Ba₂YBiO₂Te₃ (Cm, No. 8) by r²SCAN (remark: doubtful) => mean electron effective mass 1.15 electron masses
C₂H₂N₂O (Pnma, No. 62), pressure: 1 GPa by GW (G0W0 from HSE06) => theoretical band gap 7.70 eV